When PdIrSr2N2 [Pmmm] is calculated with MACE-MPA-0 (machine-learned potential), the volume is 19.1 Å³/atom.
We ran BEEF-vdW on Al3Co4Ge [P4/mmm] (-3% biaxial strain in the (001) plane) and found that its density of states within about 0.2 eV of the Fermi level is 0.492 states/eV per atom, its spin polarisation near the Fermi level is 5.79 %, its largest spin moment on one atom is 0.552 μB, its energy relative to the unstrained cell is 17.86 meV/atom and its mean in-plane stress, positive in tension is -7.857 GPa.
When Zn3AsBr3 [Pm] is calculated with PET-OMAD-S (machine-learned potential), the volume is 27.0 Å³/atom.
When Pd3CuZn2 [P4/mmm] is calculated with MACE-MPA-0 (machine-learned potential) (remark: without LO-TO splitting), the top optical phonon is 187 cm-1.
When CuZn2Si [Pmm2] (on the lattice of CuZn2Al) is calculated with DFT (r2SCAN), the density of states within about 0.2 eV of the Fermi level is 0.323 states/eV per atom, the Drude plasma energy (mean over directions) is 8.266 eV and the resistivity times mean free path, ρλ (mean over directions) is 8.037 10⁻¹⁶ Ω m².
When BaTeI [Immm] is calculated with PET-MAD-S 1.6 (machine-learned potential), the volume is 44.5 Å³/atom.
We ran hybrid DFT (HSE06) on Zn2HgTeSe2 [Imm2] and found that its calculated band gap is 0.92 eV.
When CaLiAs [P6_3/mmc] (on the lattice of LiSrAs) is calculated with hybrid DFT (HSE06), the calculated band gap is 1.73 eV.
When ordered Mg1.5Zn0.5Cu [Cmmm] is calculated with PET-OMat-S (machine-learned potential), the shear modulus (Hill average) is 29.51 GPa, the Young's modulus (Hill average) is 76.47 GPa, the Poisson's ratio (Hill average) is 0.296, the longitudinal speed of sound in a polycrystal is 4.733 km/s, the transverse speed of sound in a polycrystal is 2.550 km/s and the elastic Debye temperature is 335.1 K.
We ran PET-OMat-S (machine-learned potential) on Hg7S2Se2Te3 [R3m] (remark: without LO-TO splitting) and found that its top optical phonon is 227 cm-1.
When Gd3CuAg2O6 [C2/m] is calculated with hybrid DFT (HSE06), the energy of formation is -2.30 eV/atom.
We ran HISS on Al4Ir5Ge [P4/mmm] (+1% uniaxial strain along [110]) and found that its volume is 13.4 Å³/atom.
When Ga2ScN3 [Imm2] is calculated with DD-RSH-CAM, the calculated band gap is 3.94 eV.
We ran DFT (r2SCAN) on ordered Mg0.25Cd0.75S [I-42m] and found that its density is 4.122 g/cm³, its mean distance to the nearest neighbour is 2.486 Å, its lattice constant a is 5.823 Å, its lattice constant c is 11.64 Å and its mean distance from the Mg site to its 4 nearest neighbours is 2.450 Å.
We ran DFT (LDA) on KPS2 [P-3m1] and found that its mean electron mass is 0.21 m_e.
When Zn2MgSe2Te [Imm2] is calculated with mBJ, the calculated band gap is 2.49 eV.
When ordered BeCdS0.5Te1.5 [P-4m2] is calculated with DD-RSH-CAM, the calculated smallest direct gap is 2.046 eV.
When PbS2 [I4/mcm] (+2.4% uniaxial strain along [100]) is calculated with DFT (r2SCAN), the volume is 24.0 Å³/atom.
We ran HISS on NbHf2N [Cmmm] and found that its calculated band gap is 0.00 eV.
When V2HfBaO8 [P-3m1] is calculated with PBEsol+U (remark: without LO-TO splitting), the top optical phonon is 972 cm-1.
We ran DFT (PBEsol) on HIrSSe [R3m] and found that its static permittivity is 10.1.
We ran SevenNet-0 (machine-learned potential) on ZnZr2C [P6_3/mmc] and found that its energy of formation is -0.60 eV/atom.
When Cu2Mg3Sr [P6/mmm] is calculated with DFT (PBEsol), the calculated band gap is 0.00 eV.
When GeC [P42/mnm] is calculated with hybrid DFT (HSE06), the lowest optical phonon at the zone centre (negative if imaginary) is 85.39 cm⁻¹.
When CaZr2TeO8 [Cmmm] (+1.5% biaxial strain in the (001) plane) is calculated with r2SCAN+rVV10, the energy relative to the unstrained cell is 5.722 meV/atom and the mean in-plane stress, positive in tension is 4.719 GPa.
We ran r2SCAN-L on Zn2MgPd9 [P-3m1] and found that its volume is 15.1 Å³/atom.
When AlGaZn2Y [Imm2] is calculated with DFT (PBEsol), the phonon-limited resistivity at 300 K is 12.0 μΩ cm.
When ScRbO2 [P6_3/mmc] (at 6 GPa) is calculated with G0W0+BSE, the refractive index at 589 nm with excitons is 2.026.
When In4BAs2PSb2 [Cm] is calculated with r2SCAN+rVV10, the energy of mixing from In4BAs3Sb2 and In4BP3Sb2 in the Cm structure is 4.745 meV/atom.
When In2CdGeSb3As [Cm] is calculated with DFT (r2SCAN), the energy of formation is -0.15 eV/atom.
When Zr3TiS8 [R-3m] (at 8 GPa) is calculated with HSE06+D3(BJ), the calculated band gap is 0.32 eV.
When ε-Co3N (-0.75% uniaxial strain along [0001]) is calculated with PBEsol+DMFT, the largest lasting moment of a d shell in the paramagnet is 0.565 μB, the largest instantaneous moment of a d shell is 1.573 μB and the mass enhancement of the quasiparticles is 2.158.